Simulation summary

We ran hybrid DFT (HSE06) on Mn on Si's site in 3C-SiC (F-43m) (3C polytype, charge +1, spin 1, about Td symmetry, nucleus: Si with 4 C at 1.88 to 1.89 Å, 5.35 Å from the atom with the most spin, mean of 12 alike) (remark: may be spin-contaminated) and found that its spin density integrated over the atom's Voronoi cell is 0.000 electrons.
We ran r2SCAN on HSE06 geometries on the Si_Hf–Si_Hf center in ferroelectric orthorhombic HfO2 (charge -1, spin 1/2, about C1 symmetry, nucleus: Si with 3 O at 1.65 to 1.69 Å, part of the defect and with the most spin) (remark: this charge is never the stable one; the electron may be partly the host's own) and found that its spin density integrated over the atom's Voronoi cell is 0.614 electrons.
We ran hybrid DFT (HSE06) on the Sn_Si–Au_Si center in Si (charge 0, spin 1/2, about Cs symmetry, nucleus: Si with 3 Si at 2.32 to 2.36 Å and 1 Au at 2.36 Å, 4.13 Å from the atom with the most spin) and found that its spin density integrated over the atom's Voronoi cell is -0.004 electrons, its s contribution to the site's PAW-sphere spin magnetisation is -0.003 electrons, its p-orbital spin population in the atom's PAW sphere is -0.009 electrons and its integrated d spin density inside the atomic PAW sphere is 0.005 electrons.